DFT results

With N12, we obtain for rhenium on the indium site in damiaoite (PtIn$_2$) (1 out of 16) an electronic DOS in a window of about ±0.4 eV centered on the Fermi energy of 0.483 states/eV per atom.
Calculations on MnRh$_2$TeO$_8$ (P2/m) with DFT-r2SCAN yield an electronic DOS in a window of about ±0.4 eV centered on the Fermi energy of 0.307 states/eV per atom, a spin polarization near E$_F$ of 29.86 % and a maximum local spin moment of 2.844 Bohr magnetons.
With vdW-DF3-opt1, we obtain for ordered Zr$_{0.5}$Ti$_{0.5}$Te$_2$ (P2/m) an electronic DOS in a window of about ±0.4 eV centered on the Fermi energy of 0.466 states/eV per atom.
Calculations on niobium on the tellurium site (site 2 of 2) in weberite-type Ag$_2$Te$_2$O$_7$ (1 out of 8) with optB88-vdW yield an electronic DOS in a window of about ±0.4 eV centered on the Fermi energy of 0.331 states/eV per atom.
Calculations on gallium on the boron site in Mg$_2$Ir$_5$B$_2$As (P4/mbm) (1 out of 12) with optB88-vdW yield an electronic DOS in a window of about ±0.4 eV centered on the Fermi energy of 0.315 states/eV per atom.
With rVV10, we obtain for UWB$_4$ (Cmmm) an electronic DOS in a window of about ±0.4 eV centered on the Fermi energy of 0.772 states/eV per atom, a spin polarization near E$_F$ of 16.56 % and a maximum local spin moment of 0.693 Bohr magnetons.
With r2SCAN+SOC, we obtain for a neutral lanthanum-site vacancy in La$_2$Cr$_2$C$_3$ (C2/m) (28-site supercell) an electronic DOS in a window of about ±0.4 eV centered on the Fermi energy of 0.569 states/eV per atom.
With DFT-PBEsol, we obtain for chlorine on the sulfur site (site 2 of 3) in Sc$_5$GeS$_5$ (C2/m) (1 out of 20) an electronic DOS in a window of about ±0.4 eV centered on the Fermi energy of 0.243 states/eV per atom.
With DFT-r2SCAN, we obtain for Cr$_2$Pd$_3$Pt$_5$ (Pm) (remark: not the ground state) an electronic DOS in a window of about ±0.4 eV centered on the Fermi energy of 1.137 states/eV per atom, a spin polarization near E$_F$ of 39.18 %, a Hill shear modulus of 63.48 GPa, a modulus of elasticity (Hill average) of 172.8 GPa, a maximum local spin moment of 3.327 Bohr magnetons and an energy of mixing ΔE$_{mix}$ (reference states: CrPd$_4$ and CrPt$_4$, both in space group I4/m) of -17.96 meV atom⁻¹.
Calculations on silver on the nickel site in VNi (P4/nmm) (1 out of 16) with DFT-PBEsol yield an electronic DOS in a window of about ±0.4 eV centered on the Fermi energy of 0.985 states/eV per atom.
With DFT-r2SCAN, we obtain for Zr substituting for Nb in NbPt (P4/mmm) (1 in 16) an electronic DOS in a window of about ±0.4 eV centered on the Fermi energy of 0.598 states/eV per atom.
Calculations on Al substituting for Si (site 2 of 2) in ZrNb2Si2C5 (P3m1) (1 in 8) with DFT-PBEsol yield an electronic DOS in a window of about ±0.4 eV centered on the Fermi energy of 0.274 states/eV per atom.
With DFT (LDA), we obtain for a neutral N-on-C antisite (site 1 of 2) in Ti2CN (P-1) (24-atom cell) an electronic DOS in a window of about ±0.4 eV centered on the Fermi energy of 0.340 states/eV per atom.
Calculations on C substituting for N (next to 3 Hf and 3 Nb) in HfTiNbN3 (P3m1) (1 in 27) with DFT-r2SCAN (remark: doubtful: the result may have an error that comes from the set-up or the analysis) yield an electronic DOS in a window of about ±0.4 eV centered on the Fermi energy of 0.359 states/eV per atom.
Calculations on Hf$_2$GaBi$_3$ (P$\bar{4}$m2) with BLYP yield an electronic DOS in a window of about ±0.4 eV centered on the Fermi energy of 0.463 states/eV per atom.
With DFT-PBEsol, we obtain for neutral antisite copper on the platinum sublattice in PtCu$_5$ (Cm) (36-site supercell) an electronic DOS in a window of about ±0.4 eV centered on the Fermi energy of 0.370 states/eV per atom.
Calculations on Ni$_2$Sn$_2$Sb (P$\bar{1}$) with DFT-PBEsol yield an electronic DOS in a window of about ±0.4 eV centered on the Fermi energy of 0.455 states/eV per atom.
With DFT (LDA), we obtain for Li$_2$InSbSe$_4$ (I$\bar{4}$m2) an electronic DOS in a window of about ±0.4 eV centered on the Fermi energy of 0.164 states/eV per atom.
Calculations on gold on the zirconium site in Al$_4$Zr$_2$C$_5$ (R$\bar{3}$m) (1 out of 8) with DFT-r2SCAN yield an electronic DOS in a window of about ±0.4 eV centered on the Fermi energy of 0.197 states/eV per atom.
With SOGGA11, we obtain for Co$_3$PtPd$_2$ (P3m1) an electronic DOS in a window of about ±0.4 eV centered on the Fermi energy of 1.244 states/eV per atom, a spin polarization near E$_F$ of -61.44 % and a maximum local spin moment of 1.967 Bohr magnetons.
Calculations on a neutral In-on-Rh antisite in YRhPdIn (F-43m) (32-atom cell) with DFT-HSE06 yield an electronic DOS in a window of about ±0.4 eV centered on the Fermi energy of 0.448 states/eV per atom.
With r2SCAN+D3(BJ)-ATM, we obtain for neutral antisite niobium on the iridium sublattice in Nb$_8$Ir (Fmmm) (36-site supercell) an electronic DOS in a window of about ±0.4 eV centered on the Fermi energy of 0.958 states/eV per atom.
With SOGGA, we obtain for Ca2Au3Zn6 (P31m) an electronic DOS in a window of about ±0.4 eV centered on the Fermi energy of 0.405 states/eV per atom.
Calculations on Cd substituting for Ag (site 2 of 2) in Mg4Ag3Ga (P4/mmm) (1 in 12) with DFT-PBEsol (remark: doubtful) yield an electronic DOS in a window of about ±0.4 eV centered on the Fermi energy of 0.278 states/eV per atom.